{"compound": "C22H18Cl4O4", "space_group": "C2/m", "method": "HSE06", "calculated Eg^dir [eV]": 0.72, "calculated Eg (with SOC) [eV]": 0.71}
{"compound": "LaYBi2", "space_group": "R-3m", "method": "r2SCAN+rVV10", "occupation n_5d per La atom": 2.0, "occupation n_4f per La atom": 0.2, "DOS-weighted average of E − EF over occupied La 4f states [eV]": -1.31, "occupation n_4d per Y atom": 1.9, "occupation n_6s per Bi atom": 1.6, "DOS-weighted average of E − EF over occupied Bi 6s states [eV]": -10.50}
{"compound": "Fe4CuZn4", "space_group": "I4/mmm", "method": "r2SCAN", "electric field gradient Vzz at Fe [×10²¹ V/m²]": -2.87, "electric field gradient asymmetry η at the iron nucleus": 0.11, "electric field gradient Vzz at Cu [×10²¹ V/m²]": 1.91, "electric field gradient asymmetry η at the copper nucleus": 0.00, "Cu quadrupolar coupling constant CQ (absolute value) [MHz]": 10.1, "highest ν_NQR(Cu) [MHz]": 5.07}
{"compound": "As4Pd4TiZr2", "space_group": "Pm", "method": "r2SCAN", "occupation n_4s per As atom": 1.6, "DOS-weighted average of E − EF over occupied As 4s states [eV]": -11.97, "occupation n_4p per As atom": 3.7, "DOS-weighted average of E − EF over occupied As 4p states [eV]": -4.04}
{"compound": "SrAl2Cm2O7", "space_group": "I4/mmm", "method": "r2SCAN shifted to the HSE06 gap", "photon energy hν at the 1 per micron onset of direct absorption [eV]": 4.99, "calculated absorption edge offset above Eg [eV]": 0.25, "photon energy hν at the 10 per micron onset of direct absorption [eV]": 5.60, "linear absorption coefficient (direct transitions, 589 nm) [per μm]": 0.00, "η_max of an ideal 0.5 μm thick solar cell (direct transitions only) [%]": 0.0}
{"compound": "C2H11N2O4P", "space_group": "P21/c", "method": "r2SCAN+rVV10", "occupation n_2p per O atom": 5.1, "centroid of the occupied O 2p PDOS (E_VBM = 0) [eV]": -2.31, "occupation n_2p per N atom": 4.0, "centroid of the occupied N 2p PDOS (E_VBM = 0) [eV]": -6.52}
{"compound": "AsBa3Na3Sb2", "space_group": "P-62m", "method": "r2SCAN+rVV10", "DOS effective mass md* of the conduction band [m₀]": 0.34, "CB effective density of states at 300 K [cm^-3]": 4.9e+18, "energy offset of the second conduction band from the first [eV]": 0.35, "hole eff. mass [m₀]": 0.36, "density of states effective mass of holes [m₀]": 0.50, "effective density of states in the valence band at 300 K [cm^-3]": 8.8e+18}
{"compound": "Zr2RhZn", "space_group": "P4/mmm", "method": "r2SCAN", "Bader volume averaged over Zr sites [Å³]": 15.0, "Bader volume averaged over Rh sites [Å³]": 22.7, "Bader volume averaged over Zn sites [Å³]": 19.4}